| compound | case | functional | remark | result |
|---|---|---|---|---|
| gaseous TaO2Br | name: bromodioxotantalum | CCSD(T)//ωB97X-D3(BJ) | not checked against measurements | IE_v 10.78 eV; first adiabatic ionization energy 10.48 eV; EA_vert 2.60 eV; adiabatic electron affinity 2.78 eV; vertical detachment energy (VDE) of the anion 2.92 eV |
| gaseous AgMe | name: methylsilver | ωB97M-V//ωB97X-D3(BJ) | not checked against measurements | IE_v 8.40 eV; first adiabatic ionization energy 8.11 eV; EA_vert 0.35 eV; adiabatic electron affinity 0.44 eV; vertical detachment energy (VDE) of the anion 0.43 eV |
| gaseous OtBu | name: tert-butoxyl radical | ωB97M-V//ωB97X-D3(BJ) | not checked against measurements | IE_v 9.79 eV; adiabatic ionisation energy to the rearranged cation 5.83 eV; EA_vert 1.54 eV; vertical detachment energy (VDE) of the anion 1.92 eV |
| gaseous SiHI | name: iodosilylene | ωB97M-V//ωB97X-D3(BJ) | - | IE_v 9.01 eV; first adiabatic ionization energy 8.80 eV |